| Crystal | Space group | Theory | Remark | Result |
|---|---|---|---|---|
| tetragonal Sr₂Rh₃PdSn₄ | P4̄m2 | r2SCAN meta-GGA | - | calculated Eg (with SOC) 0.00 eV |
| hexagonal SrPd₆Sb₄ | P6̄m2 | r2SCAN meta-GGA | - | average net Bader charge per Sr atom 1.38 e; average net Bader charge per Pd atom -0.36 e; average net Bader charge per Sb atom 0.19 e |
| hexagonal NbNiIr | P6₃/mmc | r2SCAN meta-GGA | - | reflectance at 450 nm 57 %; reflectance at 550 nm 55 %; reflectance at 633 nm 49 %; reflectance at 650 nm 50 % |
| orthorhombic La₂CuO₄ | Cmce | r²SCAN+U | - | heat of formation -2.92 eV per atom |
| SnSbF6 | Fm-3m | r2SCAN meta-GGA | - | σ_abs/V for a small spherical nanoparticle in water at λ = 400–700 nm 4.9 μm²/μm³; σ_abs/V for a small spherical nanoparticle in water at λ = 700–1350 nm 33 μm²/μm³ |
| monoclinic C₁₄H₁₂BrNO₂ | Pc | r²SCAN+rVV10 | - | m*_DOS (electrons) 26 mₑ; CB effective density of states at 300 K 3.3e+21 per cm³; energy of the next conduction band above the lowest one 0.00 eV; hole mass 6.2 mₑ; hole density-of-states effective mass 8.3 mₑ; valence band effective density of states Nv at 300 K 6e+20 per cm³ |
| La2Pd3Ga4Al | P-4m2 | r2SCAN meta-GGA | - | elastic shear modulus 27.3 GPa; modulus of elasticity 75.1 GPa; Poisson coefficient 0.38; D_calc 7.58 g/cc; bulk modulus (K) 101 GPa; universal anisotropic index 0.77 |
| orthorhombic Sc₅Si₂Te₂ | Cmce | r2SCAN meta-GGA | - | volume 21.4 Å³/atom |
| monoclinic ordered Zr₀.₅Ti₀.₅CoSb | Pm | r2SCAN meta-GGA | - | average net Bader charge per Zr atom 1.51 e; average net Bader charge per Ti atom 1.38 e; average net Bader charge per Co atom -0.92 e; average net Bader charge per Sb atom -0.52 e |
| tetragonal CuZn₈ | I4/mmm | r2SCAN meta-GGA | elastically unstable | D_calc 7.86 g/cc |
| orthorhombic KCaCl₃ | Cmcm | r²SCAN+rVV10 | - | conduction-band effective mass along a 0.52 mₑ; effective electron mass in the b direction 1.0 mₑ; me* along c 2.0 mₑ |
| SnTe2S6 | C2/m | r²SCAN+rVV10 | - | 5s-projected electron count per Sn site in the occupied bands 1.2; tin 5s band centre (filled states only, valence band top at zero) -8.39 eV; 5p-projected electron count per Sn site in the occupied bands 2.0; 5s-projected electron count per Te site in the occupied bands 2.0; tellurium 5s band centre (filled states only, valence band top at zero) -11.31 eV; 5p-projected electron count per Te site in the occupied bands 3.0 |